| Formula | Space group | Theory | Volume [Å3/atom] |
|---|---|---|---|
| Ti2AuCu | P4mm | PET-OMAD-S (machine-learned potential) | 15.1 |